1. In₃N₂P (P1), substitutional germanium impurity at the nitrogen site (site 3 of 4), 1-in-8 replacement: HSE06 (remark: doubtful: it includes the strain energy of another functional's geometry) substitutional energy 0.98 eV
2. ZnTe (F-43m), Ir substituting for Zn, 1 in 16: MACE-MPA-0 (machine-learned potential) substitutional energy 2.15 eV
3. Y2CN2O2 (P63/mmc), B substituting for C, 1 in 6: r²SCAN+rVV10 substitutional energy 1.07 eV
4. La3CuSiS7 (P63), Bi substituting for Si, 1 in 4: HSE06 substitutional energy 3.59 eV
5. PtAg₂Cu₃ (Cm), substitutional gold impurity at the platinum site, 1-in-9 replacement: PBEsol substitutional energy 0.38 eV
6. Ba3MgAg2 (P4/mmm), Au substituting for Ag, 1 in 8: HSE06 substitutional energy -0.87 eV
7. defect chalcopyrite ZnGa₂Se₄, substitutional copper impurity at the zinc site, 1-in-5 replacement: HSE06 (remark: doubtful: it includes the strain energy of another functional's geometry) substitutional energy 2.06 eV
8. GaN, substitutional tellurium impurity at the gallium site, 1-in-18 replacement: SCAN+rVV10 (remark: doubtful: it includes the strain energy of another functional's geometry) substitutional energy 6.82 eV
9. pyrite-type RuO₂, substitutional rhodium impurity at the ruthenium site, 1-in-8 replacement: HSE06 substitutional energy 0.22 eV
10. Ta₅Si₃ (Fmmm), substitutional nickel impurity at the silicon site (9-fold site), 1-in-12 replacement: MACE-MPA-0 (machine-learned potential) substitutional energy 1.06 eV
11. Y₆SbP₂Se₃ (P1̄), substitutional chlorine impurity at the phosphorus site, 1-in-6 replacement: vdW-DF-C09 (remark: doubtful: it includes the strain energy of another functional's geometry) substitutional energy 0.61 eV
12. CoAl4 (I4/mmm), Si substituting for Al (12-fold site), 1 in 36: r²SCAN+SOC (remark: doubtful) substitutional energy 0.54 eV
13. MgS (Pmmn), substitutional calcium impurity at the magnesium site (site 2 of 2), 1-in-24 replacement: PBEsol substitutional energy -0.85 eV
14. Hf4Nb2TiC7 (Imm2), N substituting for C (site 3 of 7), 1 in 14: r²SCAN+SOC (remark: doubtful: it includes the strain energy of another functional's geometry) substitutional energy -1.96 eV
15. Mg2Cd2Se3Te (C2), S substituting for Se (site 2 of 2), 1 in 12: SevenNet-l3i5 (machine-learned potential) substitutional energy -0.12 eV
16. Hf₂ZrSe₂Te₄ (P3m1), substitutional arsenic impurity at the selenium site (next to 3 Zr), 1-in-8 replacement: MS-B86bl (remark: doubtful: it includes the strain energy of another functional's geometry) substitutional energy 1.49 eV